First-principles data

* gas-phase reaction SeCl(NEt2) → SeCl + NEt2: PBE0-D3(BJ) R(Se-N_LG) in the reactant, LG = leaving group 1.781 Å, total Mayer-Wiberg bond order to the leaving ligand 1.09, relaxed force constant of the breaking bond 332 N/m, q_Bader(leaving ligand) in the reactant -0.27 e, non-ZPE-corrected dissociation energy to fragments in their unrelaxed geometries 262 kJ mol⁻¹